DFT results

Mg₃Pt₄Ga (I4/mmm)
functional: r²SCAN
optical dielectric constant (real part, 633 nm): -5.2
imaginary permittivity ε″ at 633 nm: 16

Y₃Pd₂Cu₄ (C2/m)
functional: r²SCAN
optical dielectric constant (real part, 633 nm): -5.6
imaginary permittivity ε″ at 633 nm: 9.5

Y₃Hf₃CoTe₂ (P6̄2m)
functional: r²SCAN
optical dielectric constant (real part, 633 nm): 8.0
imaginary permittivity ε″ at 633 nm: 14

Ti₃Si (Pmmn)
functional: r²SCAN
optical dielectric constant (real part, 633 nm): 1.1
imaginary permittivity ε″ at 633 nm: 24

HfPdPtZn (I-4m2)
functional: r²SCAN
optical dielectric constant (real part, 633 nm): 4.0
imaginary permittivity ε″ at 633 nm: 22

SrCaCuAl (R3m)
functional: r2SCAN+rVV10
optical dielectric constant (real part, 633 nm): -10
imaginary permittivity ε″ at 633 nm: 7.1

La₆As₅F (C2/m)
functional: r2SCAN+rVV10
optical dielectric constant (real part, 633 nm): 9.1
imaginary permittivity ε″ at 633 nm: 5.1

Au2InBi (R-3m)
functional: r²SCAN
optical dielectric constant (real part, 633 nm): -25
imaginary permittivity ε″ at 633 nm: 17

SrPdPt₂Si₂ (P3̄m1)
functional: r²SCAN
optical dielectric constant (real part, 633 nm): -2.8
imaginary permittivity ε″ at 633 nm: 9.5

CaAlC (R3̄m)
functional: r2SCAN+rVV10
optical dielectric constant (real part, 633 nm): 3.6
imaginary permittivity ε″ at 633 nm: 6.3

Hg₃Tl₄S₂ (C2/m)
functional: r2SCAN+rVV10
optical dielectric constant (real part, 633 nm): 15
imaginary permittivity ε″ at 633 nm: 16

VZn3 (P4/mmm)
functional: r²SCAN
optical dielectric constant (real part, 633 nm): 5.7
imaginary permittivity ε″ at 633 nm: 22

ZrFe4Ir (F-43m)
functional: r²SCAN
optical dielectric constant (real part, 633 nm): -4.0
imaginary permittivity ε″ at 633 nm: 27

Sc₆SnGe₂S₃ (C2/m)
functional: r²SCAN
optical dielectric constant (real part, 633 nm): 4.3
imaginary permittivity ε″ at 633 nm: 15

Ta5Nb4Au (P4/mmm)
functional: r²SCAN
optical dielectric constant (real part, 633 nm): -5.9
imaginary permittivity ε″ at 633 nm: 14

Ba₂Au₆GaAl (C2/m)
functional: r²SCAN
optical dielectric constant (real part, 633 nm): -6.5
imaginary permittivity ε″ at 633 nm: 14

Ba₂PtZn₃Ge₄ (P4̄m2)
functional: r²SCAN
optical dielectric constant (real part, 633 nm): 2.9
imaginary permittivity ε″ at 633 nm: 13

Zr₄Re₂N (Fd3̄m)
functional: r²SCAN
optical dielectric constant (real part, 633 nm): -0.98
imaginary permittivity ε″ at 633 nm: 29

Mg₂HfAl₅ (I4/mmm)
functional: r²SCAN
optical dielectric constant (real part, 633 nm): -6.2
imaginary permittivity ε″ at 633 nm: 37

SrMg2Pd3 (P6/mmm)
functional: r²SCAN
optical dielectric constant (real part, 633 nm): -11
imaginary permittivity ε″ at 633 nm: 10

La₂RhN₃ (Immm)
functional: r²SCAN
optical dielectric constant (real part, 633 nm): 7.2
imaginary permittivity ε″ at 633 nm: 4.8

LaScIr₂Ga₂ (P3̄m1)
functional: r²SCAN
optical dielectric constant (real part, 633 nm): -1.7
imaginary permittivity ε″ at 633 nm: 22

NpB2 (P6/mmm)
functional: r²SCAN
optical dielectric constant (real part, 633 nm): 1.0
imaginary permittivity ε″ at 633 nm: 27

BaCu₂Ag (R3̄m)
functional: r²SCAN
optical dielectric constant (real part, 633 nm): -6.2
imaginary permittivity ε″ at 633 nm: 8.5

AcMgZn₂In (I4̄m2)
functional: r²SCAN
optical dielectric constant (real part, 633 nm): 1.5
imaginary permittivity ε″ at 633 nm: 22

Mg₂Pt₂In (Immm)
functional: r²SCAN
optical dielectric constant (real part, 633 nm): -2.3
imaginary permittivity ε″ at 633 nm: 5.0

YAgIn₆ (Cmmm)
functional: r²SCAN
optical dielectric constant (real part, 633 nm): -26
imaginary permittivity ε″ at 633 nm: 24

CoBe₅ (F4̄3m)
functional: r²SCAN
optical dielectric constant (real part, 633 nm): 9.0
imaginary permittivity ε″ at 633 nm: 16

La₂Pd₈P (Amm2)
functional: r²SCAN
optical dielectric constant (real part, 633 nm): -1.7
imaginary permittivity ε″ at 633 nm: 25

Y₆Te₂Se (C2/m)
functional: r2SCAN+rVV10
optical dielectric constant (real part, 633 nm): 0.00
imaginary permittivity ε″ at 633 nm: 14

Rh3IrB3 (R-3)
functional: r²SCAN
optical dielectric constant (real part, 633 nm): 0.85
imaginary permittivity ε″ at 633 nm: 16

Au₂SnAs (R3̄m)
functional: r²SCAN
optical dielectric constant (real part, 633 nm): -28
imaginary permittivity ε″ at 633 nm: 23